Formula  Case  Functional  Remark  Result
aluminum substituting for zinc at the 180-degree domain wall on (21-30) in wurtzite ZnO  an IDB* broken by a kink at every 2.5 cells, which steps forward by shifting these kinks along, carrying one defect of charge +1 on every 89 Å² of wall  LDA on r2SCAN+rVV10 geometries  not checked against measurements; uncorrected for its images' field, which can attract the wall  ΔE‡ of the domain-wall step through the defect, easier direction 0.606 eV; E_b (wall step through the defect, harder direction) 0.609 eV; overall barrier to wall passage through the defect, lower-barrier direction 0.637 eV; overall energy barrier for the domain wall to pass the defect, harder direction 0.683 eV
a vacancy of N at the 180° domain wall on (21-30) in wurtzite AlN  an IDB* with a kink every 2½ cells, whose step moves those kinks, charge +3, one defect per 123 Å² of wall  PBEsol on r2SCAN+rVV10 geometries  not checked against measurements; uncorrected for its images' field, which can attract the wall  ΔE‡ of the domain-wall step through the defect, easier direction 0.228 eV; E_b (wall step through the defect, harder direction) 0.229 eV; overall barrier to wall passage through the defect, lower-barrier direction 1.896 eV; overall energy barrier for the domain wall to pass the defect, harder direction 2.225 eV
Y_Hf + V_O complex at the (010)-plane 180° domain wall in Pca2₁ orthorhombic HfO₂  with the tetragonal pattern reversed and the polar layers in register, which is locally Pbca, charge +1, defect at (0, 0, 0) and (0.25, -0.25, 0.25) of the non-polar parent's cell, 3-fold O site, one defect per 53 Å² of wall, wall moving with oxygen staying in its cation tetrahedron  LDA on r2SCAN+rVV10 geometries  not checked against measurements; a lower path may be missing; uncorrected for its images' field, which can attract the wall  ΔE‡ of the domain-wall step through the defect, easier direction 0.448 eV; E_b (wall step through the defect, harder direction) 0.450 eV; overall barrier to wall passage through the defect, lower-barrier direction 2.064 eV; overall energy barrier for the domain wall to pass the defect, harder direction 2.264 eV
tantalum substituted on the hafnium site at the 180° domain wall on (010) in ferroelectric Pca2_1 HfO₂  Pbca-type wall (tetragonal X_2⁻ mode changes sign, polar layers in register), net charge +1, defect at fractional position (0, 0, 0) of the nonpolar parent, wall area 53 Å² per defect, wall migration by the shift-across path (O crosses the cation plane)  r2SCAN on r2SCAN+rVV10 geometries  not checked against measurements; uncorrected for its images' field, which can attract the wall  ΔE‡ of the domain-wall step through the defect, easier direction 0.939 eV; E_b (wall step through the defect, harder direction) 0.940 eV; overall barrier to wall passage through the defect, lower-barrier direction 0.995 eV; overall energy barrier for the domain wall to pass the defect, harder direction 0.995 eV
vacancy of oxygen at the 180-degree domain wall on (010) in polar orthorhombic (Pca21) Hf₀.₅Zr₀.₅O₂  Pbca-like wall with tetragonal mode reversed and polar layers in registry, layered cation order along c, q = 0, defect at (0.25, 0.25, 0.25) in the nonpolar parent cell, 4-fold coordinated O site, one defect per 53 Å² of wall, wall motion with O passing through the cation plane  r2SCAN on r2SCAN+rVV10 geometries  not checked against measurements  ΔE‡ of the domain-wall step through the defect, easier direction 0.822 eV; E_b (wall step through the defect, harder direction) 0.823 eV; overall barrier to wall passage through the defect, lower-barrier direction 0.822 eV; overall energy barrier for the domain wall to pass the defect, harder direction 0.823 eV; activation energy for motion of an equal area of pristine domain wall 0.774 eV
carbon substituted on the hafnium site at the 180° domain wall on (010) in ferroelectric Pca2_1 Hf₀.₅Zr₀.₅O₂  Pbca-type DW (tetragonal-mode reversal, no polar-layer shift), alternating (001) cation planes, charge state 0, defect site (0, 0, 0) of the nonpolar parent, 53 Å² of DW per defect, DW migration with O crossing the cation plane  r2SCAN on r2SCAN+rVV10 geometries  not checked against measurements  ΔE‡ of the domain-wall step through the defect, easier direction 2.672 eV; E_b (wall step through the defect, harder direction) 2.681 eV; overall barrier to wall passage through the defect, lower-barrier direction 2.720 eV; overall energy barrier for the domain wall to pass the defect, harder direction 2.724 eV; activation energy for motion of an equal area of pristine domain wall 0.774 eV
yttrium substituting for aluminum at the 180-degree domain wall on (10-10) in wurtzite AlN  zigzag wall with the IDB* structure, biaxial strain ⊥ c = +2%, q = 0, wall area 93 Å²/defect, wall planarity enforced during motion  PBEsol on r2SCAN+rVV10 geometries  not checked against measurements  ΔE‡ of the domain-wall step through the defect, easier direction 2.296 eV; E_b (wall step through the defect, harder direction) 2.492 eV; overall barrier to wall passage through the defect, lower-barrier direction 2.445 eV; overall energy barrier for the domain wall to pass the defect, harder direction 2.492 eV; activation energy for motion of an equal area of pristine domain wall 2.288 eV
aluminum substituted on the hafnium site at the 180° domain wall on (110) in ferroelectric Pca2_1 Hf₀.₅Zr₀.₅O₂  with the tetragonal pattern reversed and the polar layers in register, cations ordered in planes that alternate along c, charge -1, defect at (0.5, 0.5, 0) of the non-polar parent's cell, one defect per 74 Å² of wall, wall moving with oxygen crossing the cation plane  r2SCAN on r2SCAN+rVV10 geometries  not checked against measurements; depends on the cell's width; uncorrected for its images' field, which can attract the wall  ΔE‡ of the domain-wall step through the defect, easier direction 0.280 eV; E_b (wall step through the defect, harder direction) 0.539 eV; overall barrier to wall passage through the defect, lower-barrier direction 0.517 eV; overall energy barrier for the domain wall to pass the defect, harder direction 0.644 eV
Zr in place of Hf at the head-to-tail 90° domain wall on (011) in polar orthorhombic (Pca21) HfO2  a twin that exchanges b and c, by the operation (a,c,b), charge 0, defect at (0.5, 0.5, 0) of the non-polar parent's cell, one defect per 74 Å² of wall, wall moving with oxygen staying in its cation tetrahedron  LDA on r2SCAN+rVV10 geometries  not checked against measurements  ΔE‡ of the domain-wall step through the defect, easier direction 0.066 eV; E_b (wall step through the defect, harder direction) 0.113 eV; overall barrier to wall passage through the defect, lower-barrier direction 0.137 eV; overall energy barrier for the domain wall to pass the defect, harder direction 0.138 eV; activation energy for motion of an equal area of pristine domain wall 0.088 eV
Al_Hf + V_O complex at the (010)-plane 180° domain wall in Pca2₁ orthorhombic HfO₂  with the tetragonal pattern reversed and the polar layers in register, which is locally Pbca, charge +1, defect at (0, 0, 0) and (0.25, -0.25, 0.25) of the non-polar parent's cell, 3-fold O site, one defect per 53 Å² of wall, wall moving with oxygen staying in its cation tetrahedron  LDA on r2SCAN+rVV10 geometries  not checked against measurements; the top may be too high, as the path runs back on itself; uncorrected for its images' field, which can attract the wall  ΔE‡ of the domain-wall step through the defect, easier direction 1.064 eV; E_b (wall step through the defect, harder direction) 1.299 eV; overall barrier to wall passage through the defect, lower-barrier direction 1.975 eV; overall energy barrier for the domain wall to pass the defect, harder direction 2.241 eV
yttrium substituted on the zirconium site at the 180° domain wall on (010) in ferroelectric Pca2_1 ZrO₂  Pbca-type wall (tetragonal X_2⁻ mode changes sign, polar layers in register), net charge -1, defect at fractional position (0, 0, 0) of the nonpolar parent, wall area 54 Å² per defect, wall migration by the shift-across path (O crosses the cation plane)  r2SCAN on r2SCAN+rVV10 geometries  not checked against measurements; uncorrected for its images' field, which can attract the wall  ΔE‡ of the domain-wall step through the defect, easier direction 0.773 eV; E_b (wall step through the defect, harder direction) 0.797 eV; overall barrier to wall passage through the defect, lower-barrier direction 0.773 eV; overall energy barrier for the domain wall to pass the defect, harder direction 0.797 eV
nitrogen substituted on the oxygen site at the 180° domain wall on (010) in ferroelectric Pca2_1 HfO₂  wall without tetragonal-mode reversal or polar-layer shift, moving with O kept inside its metal tetrahedron, one q = -1 defect per 53 Å² of wall, located at (0.25, 0.25, 0.25) in the non-polar parent cell, 4-fold O site  HSE06 on r2SCAN+rVV10 geometries  not checked against measurements; uncorrected for its images' field, which can attract the wall  ΔE‡ of the domain-wall step through the defect, easier direction 0.200 eV; E_b (wall step through the defect, harder direction) 0.437 eV; overall barrier to wall passage through the defect, lower-barrier direction 0.449 eV; overall energy barrier for the domain wall to pass the defect, harder direction 0.453 eV
magnesium substituted for lithium at the 180° domain wall on the (11-20) plane of LiNbO₃ (space group R3c)  for the Y wall, with a charge-+1 defect at (0.25, 0.25, 0.25) in rhombohedral coordinates of the non-polar parent and a wall defect density of 1 per 82 Å²  LDA on r2SCAN+rVV10 geometries  not checked against measurements; uncorrected for its images' field, which can attract the wall  ΔE‡ of the domain-wall step through the defect, easier direction 0.445 eV; E_b (wall step through the defect, harder direction) 0.476 eV; overall barrier to wall passage through the defect, lower-barrier direction 0.533 eV; overall energy barrier for the domain wall to pass the defect, harder direction 0.539 eV
tungsten substituted on the hafnium site at the 180° domain wall on (100) in ferroelectric Pca2_1 Hf₀.₅Zr₀.₅O₂  with the tetragonal pattern reversed and the polar layers in register, cations ordered in planes that alternate along c, charge +2, defect at (0, 0, 0) of the non-polar parent's cell, one defect per 51 Å² of wall, wall moving with oxygen crossing the cation plane  PBEsol on r2SCAN+rVV10 geometries  not checked against measurements; uncorrected for its images' field, which can attract the wall  ΔE‡ of the domain-wall step through the defect, easier direction 0.187 eV; E_b (wall step through the defect, harder direction) 0.294 eV; overall barrier to wall passage through the defect, lower-barrier direction 0.287 eV; overall energy barrier for the domain wall to pass the defect, harder direction 0.294 eV
La in place of Hf at the 180° domain wall on (010) in polar orthorhombic (Pca21) Hf0.5Zr0.5O2  with the tetragonal pattern kept and the polar layers in register, cations ordered in planes that alternate along c, at +1% biaxial strain across the polar axis, charge -1, defect at (0, 0, 0) of the non-polar parent's cell, one defect per 53 Å² of wall, wall moving with oxygen staying in its cation tetrahedron  HSE06 on r2SCAN+rVV10 geometries  not checked against measurements; uncorrected for its images' field, which can attract the wall  ΔE‡ of the domain-wall step through the defect, easier direction 0.109 eV; E_b (wall step through the defect, harder direction) 0.245 eV; overall barrier to wall passage through the defect, lower-barrier direction 0.347 eV; overall energy barrier for the domain wall to pass the defect, harder direction 0.359 eV
Fe_Ti–V_O at the 180° (100) DW in t-PbTiO₃  epitaxially strained to SrTiO₃ along a and b, q = +1, defect sites (0.5, 0.5, 0.5) and (0, 0.5, 0.5) in the nonpolar reference cell, 1 complex per 65 Å² of DW, DW constrained to migrate as a flat plane  PBEsol on r2SCAN+rVV10 geometries  not checked against measurements; uncorrected for its images' field, which can attract the wall  ΔE‡ of the domain-wall step through the defect, easier direction 0.093 eV; E_b (wall step through the defect, harder direction) 0.333 eV; overall barrier to wall passage through the defect, lower-barrier direction 0.619 eV; overall energy barrier for the domain wall to pass the defect, harder direction 0.620 eV